Simulation summary

Q: What does r²SCAN+rVV10 give for Sr$_{2}$InN in Cmcm?
A: The energy of formation is -0.68 eV per atom.

Q: What does r²SCAN give for Ta$_{3}$TeSe$_{5}$ in P3m1?
A: The density is 8.18 g/cm³, the energy above competing phases is 40 meV/atom, the cohesive energy is 5.12 eV/atom and the states at Fermi level is 0.63 per eV per atom.

Task: estimate the r²SCAN result for VCoP$_{2}$ in P$\bar{3}$m1.
Answer: largest atomic moment 1.20 μB, magnetisation 0.00 T, size of the spin polarisation at Fermi level 0.0 % and lead of parallel spins over the best other order -41 meV per magnetic atom

Q: What does r²SCAN give for Mo$_{2}$MnB$_{2}$ in P4/mbm?
A: The volume is 10.7 Å³ per atom.

Task: estimate the r²SCAN+rVV10 result for Ca$_{2}$AcCu$_{3}$O$_{6}$ in P4/mmm.
Answer: calculated band gap 0.00 eV

Q: What does PBEsol give for NaPd$_{3}$H$_{2}$ in Cmmm?
A: The logarithmic mean energy of the phonons that couple is 14.8 meV, the London penetration depth without defects is 50 nm, the coherence length without defects is 4322 nm and the product of λ and the phonons' mean square energy is 1299 meV².

Q: What does r²SCAN give for Mo$_{6}$ReTc in P4/mmm?
A: The energy of formation is 0.03 eV per atom.

Task: estimate the Boltzmann equation in PET-OMAD, on a structure that the potential relaxed and DFT didn't result for CsKPdAs$_{2}$ in Cmcm (temperature: 300).
Answer: mean lattice thermal conductivity at 300 K by the Boltzmann equation in a learned potential 0.66 W/(m K), lattice thermal conductivity in its best direction at 300 K by the Boltzmann equation in a learned potential 0.76 W/(m K), lattice thermal conductivity in its worst direction at 300 K by the Boltzmann equation in a learned potential 0.57 W/(m K), ratio of the best direction's lattice thermal conductivity to the worst's at 300 K by the Boltzmann equation in a learned potential 1.32, mean lattice thermal conductivity with one isotope of each element at 300 K by the Boltzmann equation in a learned potential 0.67 W/(m K) and mean width of the phonons, as a share of their frequency, at 300 K by the Boltzmann equation in a learned potential 3.9 %